First-principles data

Task: estimate the HSE06 result for a neutral C monovacancy (VC) (site 2 of 2) in Si7C3 (space group I-4m2, #119) (supercell of 50 atoms).
Answer: density of states within about 0.4 eV of the Fermi level 0.080 states/eV per atom